Calculated properties

* HfS6TiZr (P3m1, #156), +0.75% uniaxial strain along [11-20]: PET-OMat-S+D3(BJ) (machine-learned potential) total energy per atom referenced to zero strain 0.416 meV/atom, uniaxial stress (tension positive) 0.935 GPa
* rutile stannic oxide, +4.5% shear strain between [001] and [110]: rigid-ion Morse (force field) total energy per atom referenced to zero strain 9.492 meV/atom, stress in shear 5.646 GPa